Simulation summary

[r2SCAN] BeZn2MgO4 (space group I-42m) (remark: without LO-TO splitting): ω_max(Γ) = 655 cm^-1
[HSE06] CdAg2O4 (space group I4_1/amd): κph(300 K) along a from HSE06 Boltzmann transport calculations = 22.52 W/(m·K), lattice thermal conductivity along the b axis at 300 K from the Boltzmann transport equation with HSE06 = 22.52 W/(m·K), lattice thermal conductivity along the c axis at 300 K (BTE, HSE06) = 2.49 W/(m·K), phonon MFP at 50% of cumulative κL at 300 K from the HSE06 Boltzmann transport equation = 41.3 nm, average isotopically pure lattice thermal conductivity at 300 K (BTE, HSE06) = 16.11 W/(m·K), 4-phonon scattering normalised by total scattering for heat-transporting modes at 300 K (phonon Boltzmann equation, HSE06 hybrid DFT) = 10.0 %
[r2SCAN] Cd2Ac (space group Imma): electron-phonon-coupling-weighted log-average phonon energy = 6.8 meV, λL (clean limit, r2SCAN) = 75 nm, r2SCAN superconducting coherence length in the clean limit = 153 nm, superconducting gap variation over the Fermi surface (r2SCAN) = 34 %, electron–phonon coupling constant times mean square phonon energy in r2SCAN = 45 meV²
[r²SCAN+U] V3AuBa5O12 (space group P6_3/m): computed E_gap = 2.58 eV